First-principles data

CH₃NCCH₂ adsorbed on the (101̄1) facet of Ni₂Al₃ with Al as the terminating layer was studied in detailed balance with unit sticking on RPBE//rev-vdW-DF2 (remark: the same calculation in rev-vdW-DF2 missed its lab check on binding energies), where its log10 of the thermal desorption rate constant k_des in s⁻¹ at 200 °C equals -5.0, its log10 of the thermal desorption rate constant k_des in s⁻¹ at 300 °C equals -0.8 and its log10 of the thermal desorption rate constant k_des in s⁻¹ at 400 °C equals 2.1.

Within detailed balance with unit sticking on RPBE//rev-vdW-DF2, AlH(CH₃)₂ on the Al/Ru-terminated (110) surface of RuAl (remark: the same calculation in rev-vdW-DF2 missed its lab check on binding energies; some starts fell apart, so it may be short-lived) is found to have a log10 of the thermal desorption rate constant k_des in s⁻¹ at 200 °C of -2.6, a log10 of the thermal desorption rate constant k_des in s⁻¹ at 300 °C of 0.9 and a log10 of the thermal desorption rate constant k_des in s⁻¹ at 400 °C of 3.3.